DFT results

We ran HSE06+D3(BJ) on a sheet of W3S4Te2 (space group Cm) (1 layer) (remark: doubtful) and found that its ionization energy is 5.01 eV.

When an isolated sheet of Sn₄TeS₇ (space group P3m1, trigonal) (1-layer) is calculated with rVV10 (remark: doubtful), the electron affinity is 5.70 eV.

We ran r2SCAN meta-GGA on Zn substituting for Ga in La5Ru3Ga2 (space group I213) (1 in 8) and found that its largest spin moment on one atom is 0.035 μB.

When In substituting for Ag (13-fold site) in Pd2Ag7 (space group P-62m) (1 in 21) is calculated with SOGGA, the density of states within about 0.4 eV of the Fermi level is 0.337 states/eV per atom.

When the CsInBr₃(110) surface (space group Fm3̄m, cubic) (16.1-Å-thick slab) is calculated with r2SCAN+rVV10, the surface energy is 0.18 J/m2.

When an isolated sheet of AgCrO₃F (space group C2/m, monoclinic) (1-layer) is calculated with r2SCAN+D3(BJ), the electron affinity is 5.30 eV.

We ran DFT (PBEsol) on the neutral Ge vacancy (V_Ge) in Ba₂Au₆Ge₃ (space group P31m, trigonal) (33-site supercell, all Δμ = 0 relative to the elemental phases) and found that its defect formation energy is 0.96 eV.

We ran r2SCAN meta-GGA on a neutral Al-on-P antisite defect (Al_P) (next to 1 Al and 3 In) in In₂Al₅P₃Sb₄ (space group Cm, monoclinic) (42-site supercell) and found that its mean outward shift of the defect site's first shell of neighbours is 0.069 Å and its largest shift of a host atom is 0.146 Å.

We ran DFT-LDA on the neutral Ta vacancy (V_Ta) in TaRhCuGa (space group F4̄3m, cubic) (32-site supercell) and found that its calculated gap between filled and empty levels is 0.000 eV.

When MgIn₈Bi₆ (space group R3̄, rhombohedral) is calculated with BEEF-vdW, the density of states within about 0.4 eV of the Fermi level is 0.421 states/eV per atom.

We ran GW (G0W0@r2SCAN) on the Ag₂PdO₂(110) surface (space group C2/m, monoclinic) (5.6-Å-thick slab) and found that its calculated smallest direct gap is 1.093 eV.

We ran HSE06 hybrid DFT on Cs₂CaZn₂SeS₃ (space group Cm, monoclinic) and found that its density is 4.049 g/cm³, its mean distance to the nearest neighbour is 2.666 Å, its lattice constant a is 15.83 Å, its lattice constant b is 4.097 Å, its lattice constant c is 8.154 Å and its β of the conventional cell is 108.4 °.

When the In₂AlTe₄(101) surface (space group I4̄2m, tetragonal) (11.3-Å-thick slab) is calculated with DFT (PBEsol), the electron affinity is 4.63 eV.

When the CsAuF₆(112̄0) surface (space group R3̄m, rhombohedral) (12.1-Å-thick slab) is calculated with r2SCAN meta-GGA, the surface energy is 0.10 J/m2.

We ran r2SCAN+D3(BJ) on CoC₄N₂H₈O₄ (space group C2/m, monoclinic) and found that its energy of formation is -0.63 eV/atom.

We ran MS-PBEl on a neutral Ru-on-Al antisite defect (Ru_Al) in Hf₆RuAl₂ (space group P6̄2m, hexagonal) (27-site supercell, all Δμ = 0 relative to the elemental phases) (remark: doubtful: it includes the strain energy of another functional's geometry) and found that its defect formation energy is 0.53 eV.

When KNa₃Cu₄S₄ (space group C2/m, monoclinic) is calculated with HSE06 hybrid DFT, the energy of formation is -0.79 eV/atom.

We ran r2SCAN meta-GGA on Ag substituting for Mn (Ag_Mn) in HMnNiO₃ (space group Cmc2₁, orthorhombic) (sublattice concentration 1/4) and found that its substitution energy is 5.15 eV.

We ran BLYP on the Ba₂AuCu(110) surface (space group Amm2, orthorhombic) (9.7-Å-thick slab) and found that its density of states within about 0.2 eV of the Fermi level is 0.684 states/eV per atom.

When MgAg₅Bi₂Se₈ (space group P1, triclinic) (two dopants in close proximity) is calculated with DFT (PBEsol) (remark: doubtful: the reference from which the result counts may be unsound), the interaction energy of the pair (negative for attraction) is -0.058 eV.

When the TiCrAs(101̄0) surface (space group P6̄2m, hexagonal) (22.7-Å-thick slab) is calculated with DFT (PBEsol), the surface energy is 2.31 J/m2.

We ran r2SCAN+D4+SOC on the neutral S vacancy (V_S) (site 2 of 2) in Cd₅S₃Se₂ (space group Immm, orthorhombic) (30-site supercell, all Δμ = 0 relative to the elemental phases) (remark: doubtful: it includes the strain energy of another functional's geometry) and found that its defect formation energy is 2.96 eV.

When SrLa₂AlO (space group P2/m, monoclinic) is calculated with r2SCAN meta-GGA, the density of states within about 0.4 eV of the Fermi level is 0.486 states/eV per atom.

When Hf₂Ag₇Au (space group Amm2, orthorhombic) is calculated with HSE06 hybrid DFT, the volume is 18.5 Å³/atom.